Computed values

[rigid-ion Morse (force field)] (010) monoclinic Li2CoTiO4 surface (C2/m), film 5.9 angstroms in thickness: surface energy = 1.61 J/m²